Calculated properties

LAK on r2SCAN geometries run on amorphous InGaZnO_x (In/Ga/Zn molar ratio 1/4/1), O atom (bonded to 1 Ga and 2 Zn at 1.79 to 1.95 Å), quenched, defect-free, sample ID 7 (remark: such values missed their lab check; a learned potential made the glass) finished: ¹⁷O quadrupolar coupling constant C_Q = 3.32 MHz
r2SCAN+rVV10//rev-vdW-DF2 run on the reaction SiFCH3* → SiCH3* + F* on Ni/Si-terminated NiSi(010) (axes b < a < c) (remark: the same calculation in rev-vdW-DF2 missed its lab check) finished: ETS − EIS, with the adsorbed reactant as initial state = 0.28 eV
r2SCAN+rVV10 run on hydroxylated (101) face of α-cristobalite SiO₂ with 4.9 OH nm⁻² present as single silanols, band of the Si-O stretch of OH bonded to Si (mixed with the motion of the slab's own bonds; bend of OH bonded to Si; 5 modes per cell) at the reacting site before the step O-Ru(C5H5)(CO)2* + H2O → O-Ru(OH)(CO)2* + CpH (earlier: RuCpEt(CO)2 binds at O-H and loses Et as C2H6), simulation cell of 1.6 nm² finished: average length of the bonds undergoing the stretching vibration = 1.633 angstrom, bond-projected interatomic force constant in Cartesian coordinates = 25.6 eV/Å², fraction of the band's vibrational character from the assigned motion = 65 %
r2SCAN meta-GGA run on amorphous indium-zinc oxide (1:1 In:Zn), In atom (bonded to 5 O; 2.95 Å from the defect) at an O vacancy with one H 2.3 Å away (charge -1; as H on metal; the missing O was bonded to 1 In and 3 Zn; the metals nearest to the vacant site are In at 1.9 Å, Zn at 2.0 Å, Zn at 2.2 Å, Zn at 2.2 Å and In at 3.0 Å) (remark: such values missed their lab check, which had only other elements; a learned potential made the glass; it may ionize in a larger cell; metals trap two of the electrons, and in HSE06 such forms are almost never as stable as charge +1) finished: ¹¹⁵In quadrupole coupling C_Q (eQV_zz/h) = 271 MHz, quadrupole asymmetry parameter η = 0.16
r2SCAN + one-dimensional multiphonon theory with HSE06 coupling run on rutile TiO₂ (P4₂/mnm, No. 136), missing Ti atom (VTi), total spin moment of 2 μB in the 0 charge state and 1 μB in the -1 charge state (remark: one charge is never the lowest (negative U); one vibration describes it poorly; depends on the cell's size; the host also self-traps holes; from an extrapolated curve; other routes probably dominate; such values missed their lab check badly, and real capture can be far faster) finished: direct MPE hole capture cross section at 300 K (initial charge -1) = 3.7e-16 cm²
DFT (PBEsol) run on hafnium-doped wurtzite AlN (6.25% of the cation sites) with 2.08% compensating cation vacancies, (0001) layer under equibiaxial strain of -3%, one Al₄₄Hf₃N₄₈ special quasi-random cell, domain-wall-free polarity inversion through the h-BN-like layered structure (remark: the same calculation in r2SCAN+rVV10 missed its lab check; real films switch at far lower fields) finished: theoretical intrinsic coercivity from the steepest slope of the polarization-reversal path, forward = 41.5 MV/cm, intrinsic coercive field for backward switching, from the steepest slope of the energy path = 41.5 MV/cm
harmonic transition-state theory on rev-vdW-DF2 run on the reaction HfCl* + H* → Hf* + HCl* on Hf/N-terminated HfN(100) (remark: this method missed its lab check on barriers; freeing the products takes more than this barrier; a lower minimum lies just before the saddle; only an estimate, as no saddle converged; a reactant or product has no intact minimum) finished: log10(kf/s⁻¹) at 200 °C, per site at unit coverages = -19.8, log10(kf/s⁻¹) at 300 °C, per site at unit coverages = -13.7, log10(kf/s⁻¹) at 400 °C, per site at unit coverages = -9.4
HSE06 on r2SCAN+rVV10 geometries run on layered hexagonal phase of AlN containing zinc at 8.33% and zirconium at 8.33% of the cation sites, constrained to stay flat, in-plane lattice fixed to that of wurtzite (0001) at +1% biaxial strain, one Al₄₀Zn₄Zr₄N₄₈ special quasirandom structure (remark: not checked against measurements) finished: relative energy with respect to the wurtzite film = 287.9 meV per formula unit
r2SCAN+rVV10 run on hydroxylated rutile SnO₂(110) with 4.7 terminal OH and 4.7 μ-OH per nm², reaction O-H* + Hf(NMe2)4 → O-Hf(NMe2)3* + HNMe2 (first ligand exchange), surface supercell of 1.29 nm² (remark: charge probably enters the slab's conduction band, so it's sensitive to the k-mesh and method; sensitive to the slab's thickness) finished: ZPE contribution to the overall reaction energy, with reactants and products both at infinite separation = 0.01 eV
r2SCAN+rVV10 run on bare Rh(111) following nitrogen adsorption, 12.1 × 10¹⁴ cm⁻² N added, cell area 0.75 nm² (remark: a rebuilt layer, which a real surface needn't reach; r2SCAN+rVV10's magnetism here may be an artefact) finished: Bader charge state (average net charge) of newly added N attached to 3 Rh = -0.70 e, average N–Rh distance for added N with 3 bonded Rh neighbours = 1.897 angstrom
HSE06 hybrid DFT run on N_O substitutional defect near the SiO₂/Al₀.₂₅Ga₀.₇₅N interface, polar-face model, Al₀.₂₅Ga₀.₇₅N(0001̄)/a-SiO₂, N face, interface 2, 1.2 Å into a-SiO₂, site coordinated by 2 Si (remark: one site in one model; a metastable level; this method missed its lab check) finished: ε(0/-1) − E_VBM, Al₀.₂₅Ga₀.₇₅N = 1.84 eV, depth of the (0/-1) level below the Al₀.₂₅Ga₀.₇₅N conduction band minimum = 1.88 eV, (0/-1) charge transition level above the VBM of amorphous SiO₂ = 2.70 eV, trap depth below the conduction band of amorphous SiO₂, 0/-1 transition = 4.77 eV
PBEsol on r2SCAN+rVV10 geometries run on vacuum-separated HfO₂ (101) slab containing 6 cation planes and constructed from the tetragonal structure (space group P42/nmc), indexed on a 3.6 × 3.6 × 5.2 Å cell, with 2 H2O taken up on each face, doped with 1 Al for Hf and 1 interstitial H per 45 Å² cell, dopants in the middle layers (remark: not checked against measurements; the doped film is only metastable) finished: dopant solution energy (sources: corundum and H₂O, sink: monoclinic HfO₂) = 0.825 eV per Al